According to r²SCAN, Na<sub>5</sub>TbMo<sub>4</sub>O<sub>16</sub> (No. 88) (remark: 4f moments left out) has a volume that the loosest Na atom takes up of -5.8 Å³ and a change of the cell's net moment with one Na atom removed of 1 μB.